DFT results

At the r2SCAN+D4 level, (C2H3N)2(Br2) [C2/m, monoclinic] shows a magnetic moment per atom of 0.00 μ_B/atom.

According to r2SCAN+U, ReCrO4F2 [P1, triclinic] has a formation energy of -2.24 eV per atom.

According to DFT-r2SCAN, Sn3Lu4O12 [P-1, triclinic] has a magnetic moment per atom of 0.00 μ_B/atom.

At the r2SCAN+rVV10 level, Mo2WS4 [C2/m, monoclinic] shows a cell volume per atom of 15.8 Å3/atom.

According to DFT-PBE, HfPbO3 [Imma, orthorhombic] has a crystal density of 10.10 g/cm^3, a formation energy with respect to competing phases of 16 meV atom⁻¹ and a cohesive energy (E_coh) of 6.24 eV per atom.

According to DFT-r2SCAN, Ni2Co3Ca [P6/mmm, hexagonal] has a crystal density of 6.71 g/cm^3, a formation energy with respect to competing phases of 100 meV atom⁻¹, a cohesive energy (E_coh) of 4.22 eV per atom and a Fermi-level density of states of 0.73 per eV per atom.

At the DFT-r2SCAN level, Ca2FeIrO6 [P21/c] shows a formation energy of -2.09 eV per atom.

At the DFT-PBE level, RbAsO2 [Pbcm, orthorhombic] shows a formation energy of -1.51 eV per atom.